Simulation summary

polar orthorhombic Hf0.5Zr0.5O2 (space group Pca2₁) ((001) film, in-plane biaxial strain +3%, a single quasi-random Hf16Zr16O64 configuration, best (lowest) unconstrained path found for reversing P in 32 f.u.) was studied in r2SCAN (remark: not checked against measurements; the path passes a structure below both polar states; its saddle is one of uniform reversal), where its ferroelectric switching barrier equals 1.9 meV per formula unit.
Ca and Ti co-doped wurtzite AlN (8.33% and 8.33% of cation sites, respectively) (zero stress, single Al40Ca4Ti4N48 SQS, homogeneous polarization switching via the nonpolar h-BN-like phase) was studied in HSE06 on r2SCAN+rVV10 geometries (remark: not checked against measurements), where its ferroelectric switching barrier equals 183.2 meV per formula unit.
Ca and Zr co-doped wurtzite GaN (16.7% and 16.7% of cation sites, respectively) (no applied stress, one quasirandom Ga32Ca8Zr8N48 supercell, lowest-energy route found for polarity inversion of 48 f.u., path unconstrained) was studied in r2SCAN (remark: not checked against measurements), where its ferroelectric switching barrier equals 61.0 meV per formula unit.
polar o-Hf0.5Zr0.5O2 with 6.25% of the cations replaced by Ce ((001) film, in-plane biaxial strain -3%, a single quasi-random Hf15Zr15Ce2O64 configuration, best (lowest) unconstrained path found for reversing P in 32 f.u.) was studied in LDA (remark: not checked against measurements; the path passes a structure below both polar states), where its ferroelectric switching barrier equals 31.5 meV per formula unit.
Within r2SCAN+rVV10, polar orthorhombic (Pca21) Hf0.25Zr0.75O2 with Ce on 3.12% of the cation sites (stress-free, one quasi-random Zr24Hf7CeO64 cell, uniform polarization reversal with the polar and spacer layers swapping roles) (remark: not checked against measurements; another path to the same state is lower) is found to have a ferroelectric switching barrier of 99.7 meV per formula unit.
Within LDA, polar Pca2₁ Hf0.5Zr0.5O2 containing Ca on 3.12% of cation sites together with compensating O-site vacancies on 1.56% of O sites ((001) film, +3% biaxial strain, Zr16Hf15CaO63 SQS cell, homogeneous polarization switching with polar and spacer layers interchanged) (remark: not checked against measurements) is found to have a ferroelectric switching barrier of 11.7 meV per formula unit, a ΔE between final and initial polarization states, E_final − E_initial, with dopants kept on their original sites of 8.2 meV per formula unit and a half the switched polarization along c of 43.0 μC cm⁻².
ZrO2 (polar orthorhombic, Pca2_1) co-doped with Gd on 12.5% and Ti on 6.25% of cation sites, with charge-compensating vacancies on 3.12% of the O sublattice (no applied stress, one quasirandom Zr26Gd4Ti2O62 supercell, lowest-energy route found for polarity inversion of 32 f.u., path unconstrained) was studied in r2SCAN+rVV10 (remark: not checked against measurements; the polar phase is strongly distorted), where its ferroelectric switching barrier equals 74.5 meV per formula unit.
polar Pca2₁ HfO2 containing Ba on 3.12% of cation sites together with compensating O-site vacancies on 1.56% of O sites ((001) film, in-plane biaxial strain +1%, a single quasi-random Hf31BaO63 configuration, best (lowest) unconstrained path found for reversing P in 32 f.u.) was studied in r2SCAN (remark: not checked against measurements; the path passes a structure below both polar states), where its ferroelectric switching barrier equals 34.5 meV per formula unit.